DFT results

[HSE06] ScAgNiGa (P-6m2) (remark: doubtful: it includes the strain energy of another functional's geometry): energy relative to the P63mc structure = 9.61 meV/atom
[B3LYP] Te2Se (P6_3mc), optimized starting from the Cmc2_1 phase (remark: doubtful: it includes the strain energy of another functional's geometry): energy relative to the P63mc structure = 0.08 meV/atom
[rev-vdW-DF2] InSeBr (P3m1): energy relative to the P63mc structure = -0.94 meV/atom
[MS-PBEl] CaAgAs (P-62m): energy relative to the P63mc structure = -23.52 meV/atom